Computed values

hexagonal diamond silicon, (0001) slab, slab thickness 15.9 Å, H-passivated; PBE; distance between the slab's top and bottom atomic planes, not counting H 13.46 Å; minimum pair distance r_min (H atoms omitted) 2.353 Å
lonsdaleite germanium, (10-10) slab, slab thickness 10.4 Å, H-passivated; PBEsol; distance between the slab's top and bottom atomic planes, not counting H 7.988 Å; minimum pair distance r_min (H atoms omitted) 2.444 Å